DFT results

- Ag2Te3O8 in P21/c: r²SCAN average volume per atom 14.8 Å³ per atom
- Be2 Hf1 Te2 Zr1 in P2$_1$/m, No. 11, (001) surface plane: r2SCAN+rVV10 electron work function 4.11 eV
- InPO<sub>4</sub> in Pmn2<sub>1</sub>: HSE06 theoretical direct gap E<sub>g</sub>^dir 4.87 eV
- Ti<sub>4</sub>Nb<sub>2</sub>HgB<sub>10</sub>O<sub>2</sub> in P-6m2: r²SCAN average volume per atom 10.1 Å³ per atom
- CsTi2TaS6 in P-6c2: r²SCAN shear elastic modulus 17 GPa, modulus of elasticity 44 GPa
- C54 TiSi2 in Fddd: r²SCAN D<sub>calc</sub> 4.12 g/cm³, energy above the convex hull of competing phases 23 meV per atom, E<sub>coh</sub> 5.20 eV/atom, DOS at E<sub>F</sub> 0.35 per eV per atom [lab value: density 4.13 g/cm³ (orthorhombic, X-ray density)]
- Sr<sub>2</sub>Zr<sub>3</sub>N<sub>5</sub> in P2<sub>1</sub>/m: a learned potential, at 300 K with vibrations, on a structure that the potential relaxed and DFT didn't vibrationally corrected equilibrium volume at 300 K (machine learning interatomic potential) 13.99 Å³ per atom
- OsPt<sub>3</sub>Sb<sub>3</sub>As<sub>3</sub>Te<sub>2</sub> in P2<sub>1</sub>: r2SCAN+rVV10 magnetic moment per atom 0.00 μ_B/atom